Computed values

MACE-MPA-0 (machine-learned potential) gives intermetallic Sc6Ir5 in Immm a ΔE_f of -0.94 eV/atom.
HSE06 hybrid DFT predicts that Y6TaO12 (yttrium tantalum oxide) in R-3 has a ΔE_f of -3.47 eV/atom.
HSE06 hybrid DFT predicts that LaO2 (lanthanum oxide) in P-1 (remark: doubtful: it includes the strain energy of another functional's geometry) has a ΔE_f of -2.82 eV/atom.
MACE-MPA-0 (machine-learned potential) gives ordered Hg0.5Zn0.5Se in Pna21 a ΔE_f of -0.46 eV/atom.
SevenNet-l3i5 (machine-learned potential) predicts that Ni2AuZn in I-4m2 has a ΔE_f of -0.10 eV/atom.
SCAN+rVV10 predicts that PbSnSi8Ge8C2 in P1 (remark: doubtful: it includes the strain energy of another functional's geometry) has a ΔE_f of 0.24 eV/atom.
rev-vdW-DF2 predicts that CdSn5O6 (cadmium tin oxide) in Pm has a ΔE_f of -1.35 eV/atom.
r2SCAN meta-GGA gives ordered Ga0.25Al0.75P0.5Sb0.5 in Cm a ΔE_f of -0.40 eV/atom.
SCAN+rVV10 gives intermetallic NbRuNiAl in I-4m2 (remark: doubtful: it includes the strain energy of another functional's geometry) a ΔE_f of -0.55 eV/atom.
SG4 gives Zn2AlGa2RuSc3 in Amm2 a ΔE_f of -0.51 eV/atom.
SOGGA gives intermetallic Ni2Cu13 in P-1 (remark: doubtful: it includes the strain energy of another functional's geometry) a ΔE_f of 0.00 eV/atom.
r2SCAN meta-GGA predicts that Sc4Hf4BiAs3 (scandium hafnium bismuth arsenide) in I4mm has a ΔE_f of -0.82 eV/atom.
r2SCAN meta-GGA predicts that BaAg2GeS4 in I222 has a ΔE_f of -0.95 eV/atom.
MACE-MPA-0 (machine-learned potential) gives Sc3In2AlN6 in Amm2 a ΔE_f of -1.01 eV/atom.
HSE06 hybrid DFT predicts that SrCaMg4O6 in C2 has a ΔE_f of -2.70 eV/atom.
vdW-DF3-opt1 predicts that ordered Ba0.5Sr0.5CaCuN in Amm2 has a ΔE_f of -0.56 eV/atom.